DFT results

gaseous NbFCl3⁻, triplet, anion of: trichlorofluoroniobium by r²SCAN-D4//ωB97X-D3(BJ) (remark: the singlet is spin-contaminated, so the true gap is probably about twice this) → singlet–triplet electronic energy gap (ES − ET) 0.42 eV
the reaction CNH2* → CNH* + H* on Mo(111) by RPBE//rev-vdW-DF2 (remark: not checked against measurements) → reaction energy with each species adsorbed separately -0.31 eV
amorphous InZnO_x (In/Zn = 1/3), O atom (neighbours Zn at 1.96 Å (which has 4 O), Zn at 2.02 Å (4 O), Zn at 2.03 Å (4 O), In at 2.13 Å (5 O)), defect-free quenched configuration #1, spectral broadening 1 eV, measured ZnO peak used as the energy calibration standard by r²SCAN with half a core hole (remark: not checked against measurements; a learned potential made the glass) → oxygen K-edge photoabsorption cross section at peak 1 of 3 0.93 Mb, O K-edge XAS peak cross-section (peak 2 of 3) 0.95 Mb, σ_peak (O K-edge XAS, peak 3 of 3) 0.52 Mb
coherent, periodic (001) multilayer of perovskite-phase SrTiO₃ and LaAlO₃, 1 cation layers alternating with 1, no applied stress, P4bm space group by r²SCAN+rVV10 (remark: not checked against measurements) → relative contribution of O orbitals to the VB edge 0.95, normalized projection of the CBM onto Ti atoms 0.96